Calculated properties

r2SCAN meta-GGA predicts that W4Mo (C2/m) has a density of states within about 0.2 eV of the Fermi energy of 0.427 states/eV per atom.